Computed values

[r²SCAN molecular dynamics] single free layer of graphene, recoil ejection of C from the surface, θ = 25° from the outward normal, φ random over open azimuths, highest atom C with 3 C-C surface bonds, E_R = 22.07 eV, 3.91 nm² cell, T = 0 K, one trajectory: kinetic energy of the C along the normal (at 35.94 fs) = 2.18 eV, kinetic energy of the C along the normal (at 44.63 fs) = 1.98 eV